Simulation summary

Be2Cd4SeTe5 (P3m1) / DFT (PBEsol) / E_form: -0.34 eV atom⁻¹
KNa5H4F2 (Cmmm) / vdW-DF-cx / E_form: -1.15 eV atom⁻¹
BaSr3AsBiO (I4mm) / DFT (PBEsol) / E_form: -1.59 eV atom⁻¹
KRb3AuICl2 (Pm) / DFT (r2SCAN) / E_form: -1.62 eV atom⁻¹
Ga2Sb2Te5Se (Cm) / DFT (LDA) (remark: doubtful: it includes the strain energy of another functional's geometry) / E_form: -0.17 eV atom⁻¹
HfZrCuZn (P4mm) / DFT (r2SCAN) / E_form: -0.18 eV atom⁻¹
GaAl3As2Sb2 (P-4m2) / DFT (PBEsol) / E_form: -0.24 eV atom⁻¹
KBa2TlI6 (R3) / DFT (r2SCAN) / E_form: -1.85 eV atom⁻¹
In4GaP4As (Imm2) / PET-OMat-S (machine-learned potential) / E_form: -0.25 eV atom⁻¹
BaAl2Se4 (Cccm) / DFT (PBEsol) / E_form: -1.29 eV atom⁻¹
Sc3InS (Pm-3m) / optB86b-vdW / E_form: -0.98 eV atom⁻¹
Ti2Fe (Cmcm) / DFT (PBEsol) / E_form: -0.30 eV atom⁻¹